First-principles data

A surface Hf atom (bonded to 6 O and H, and to Si of the adsorbate; 1.6 Å below the adsorbate-free surface's top heavy atom) beside intact adsorbed SiH2 on amorphous HfO2 surface with OH at an areal density of 6.7 nm⁻² (coverage 0.84 per nm²) was studied in HSE06 ΔSCF on r2SCAN+rVV10 geometries (remark: its lab check passed, but had no case like this; one small patch, and a learned potential made the glass; its calibration, in a metal, may not carry over; at best metastable, as a reacted form is lower; a bond of the surface opens; less sure for a transition metal in a compound), where its binding energy E_b of the hafnium 4f7/2 level with respect to the vacuum level of the surface without adsorbates (calibrated to one measured line) equals 20.01 eV.